Calculated properties

compound  symmetry  system  method  remark  substitution energy [eV]
MgSc6In  P4/mmm, tetragonal  cadmium substituting for scandium (next to 2 In, 2 Mg and 8 Sc), 1 in 24  DFT (r2SCAN)  -  -0.37
Nb2PtSi2  P4/mbm, tetragonal  gold substituting for platinum, 1 in 6  hybrid DFT (HSE06)  -  1.96
AlGa  Amm2  Si substituting for Al (next to 8 Al and 2 Ga), 1 in 15  DFT (r2SCAN)  -  0.44
Fe4Co3Pd  I4/mmm, tetragonal  rhodium substituting for cobalt (next to 4 Co and 8 Fe), 1 in 12  MACE-MPA-0 (machine-learned potential)  doubtful: it relaxed to a cell whose proportions differ from the given one's by over 8%  0.15
Mn5Al8  R3m  Co substituting for Al (next to 8 Al and 4 Mn), 1 in 16  DFT-PBEsol  doubtful  -0.35
SrCa5O6  C2/m  Bi substituting for Ca (site 1 of 3), 1 in 15  DFT-PBEsol  -  5.79
Mo2Ru3Ni3  P-6m2  Pt substituting for Ru, 1 in 9  hybrid DFT (HSE06)  -  -0.63
Y3Ir2Pd  C2/m, monoclinic  platinum substituting for palladium, 1 in 4  optB88-vdW  doubtful: it includes the strain energy of another functional's geometry  -0.62